When inverse perovskite Sc3InC is calculated with RPA on RPBE's orbitals, for r2SCAN+rVV10's lowest face, the RPA surface energy is 1.72 J m⁻².
We ran r²SCAN on Pt11AlGe24 in P2/m, no. 10 and found that its V/N is 17.8 Å3/atom.
When MnFe14Rh in Cmmm is calculated with r²SCAN, the average formation energy E_f for a vacancy set is 1.72 eV.
When the point defect Ge_Ga in Ga4SbAs3 in P-43m, no. 215 is calculated with a hydrogen-like model (on r2SCAN+rVV10's band mass) (remark: a hydrogen-like estimate), the HSE06 donor charge transition level below the conduction band minimum is 0.01 eV and the HSE06 trap depth of the deepest defect level, relative to the nearest band edge is 0.01 eV.
When Pd20Te7 in R-3 is calculated with r2SCAN+rVV10, the net magnetization is 0.00 μ_B/atom.
When GdFeSi in P4/nmm is calculated with r²SCAN, the V/N is 18.4 Å3/atom.
When BaPd2As2 in P4/mmm, no. 123 is calculated with r²SCAN, the V/N is 22.3 Å3/atom.
When the (010) surface plane of KBiW2O8 in C2/c, no. 15 is calculated with r²SCAN, the E_vac − E_VBM is 5.34 eV.